Calculated properties

initially bare amorphous HfO2, then modified (O replaced by 2 F: 10.0 per nm²), recoil ejection of HfF from the surface, kick along the outward normal to the group HfF as a whole with ligands that it shared with its neighbours, which has 3 Hf-O, 2 Hf-F and 1 F-Hf bonds to the surface and whose Hf lies 3.39 Å below the highest atom, 1.19 nm² cell at 0 K / r2SCAN+rVV10 on r2SCAN geometries (remark: not checked against measurements; a learned potential made the glass) / unrelaxed removal energy of neutral HfF (all atoms fixed) 21.05 eV